Calculated properties

r2SCAN+U predicts that CrGaO₃ (space group Pnma) has a mass per unit volume of 5.91 g/cm^3 and an energy relative to competing phases of 113 meV per atom.